HSE06 gives Ca3PbSe4 (space group I4/mmm) an energy relative to the P4/mmm order of -0.224 meV/atom.
MACE-MPA-0 (machine-learned potential) gives Zr3RuZn2 (space group I4/mmm) (I4/mmm order with 56% unlike pairs) an energy relative to the P4/mmm order of 24.20 meV/atom.
PET-OMat-S (machine-learned potential) predicts that InGaAs2 (space group Fd-3m) has an energy relative to the P4/mmm order of -31.00 meV/atom.
HSE06 gives Mg3NbIr4 (space group I41/amd) (remark: doubtful: it includes the strain energy of another functional's geometry) an energy relative to the P4/mmm order of 9.448 meV/atom.
vdW-DF2 gives ZrNbZn6 (space group Cmmm) (Cmmm-type ordering) (remark: doubtful: it includes the strain energy of another functional's geometry) an energy relative to the P4/mmm order of -0.335 meV/atom.
HSEsol gives Ir3CuAl4 (space group I4/mmm) (I4/mmm order with 42% unlike pairs) (remark: doubtful: it includes the strain energy of another functional's geometry) an energy relative to the P4/mmm order of 8.859 meV/atom.
PBEsol gives Fe2Pd9Bi (space group I4/mmm) (I4/mmm order with 67% unlike pairs) (remark: not the ground state) an energy relative to the P4/mmm order of 16.53 meV/atom, a Poisson's ratio (Hill average) of 0.352, a longitudinal speed of sound in a polycrystal of 4.704 km/s, a transverse speed of sound in a polycrystal of 2.249 km/s and an elastic Debye temperature of 305.6 K.
SCAN+rVV10 predicts that FrCsPtH2 (space group P4/nmm) has an energy relative to the P4/mmm order of -0.563 meV/atom.
BEEF-vdW predicts that TaPt6Pb (space group Amm2) (remark: doubtful: it includes the strain energy of another functional's geometry) has an energy relative to the P4/mmm order of 18.95 meV/atom.
HSE06 predicts that InGaSe2 (space group Fd-3m) (remark: doubtful: it includes the strain energy of another functional's geometry) has an energy relative to the P4/mmm order of -24.99 meV/atom.
mBEEF gives Ti4Mn3Fe (space group I4/mmm) (I4/mmm chemical order, 42% hetero-pairs) (remark: doubtful: it includes the strain energy of another functional's geometry) an energy relative to the P4/mmm order of -2.144 meV/atom.
HSE06 gives Ba3CaS4 (space group I4/mmm) an energy relative to the P4/mmm order of -4.859 meV/atom.